Simulation summary

formula & symmetry & case & method & remark & DOS within ~0.2 eV of E$_F$ [states/eV per atom] \\
\hline
PtTe$_5$ (100) & No. 10 & film 10.2 angstroms in thickness & LDA & - & 0.613 \\
AlIr$_2$Mg$_2$ (010) & No. 71 & film 5.6 angstroms in thickness & HSE06 & doubtful & 0.205 \\
AuCo$_2$Sc$_4$ & - & (0001) film, around 14 Å in thickness, indices relative to the ordered structure's axes & MS1 & - & 0.588 \\
Ru$_2$WNbTa$_2$ (100) & No. 65 & film 8.9 angstroms in thickness & WC & - & 0.843 \\
ZnLaAsN (11-20) & No. 186 & film 8.0 angstroms in thickness & r2SCAN & - & 0.706 \\
SnPdSe$_2$ & - & (11-20) film, around 8 Å in thickness, indices relative to the ordered structure's axes & r2SCAN & - & 0.606 \\
AgSn & I4/m & (110) surface, 7.5 Å film & PBEsol & - & 0.408 \\
Pt3Pd7 & C2/m & (100) surface, 6.9 Å film & HSEsol & doubtful & 0.972 \\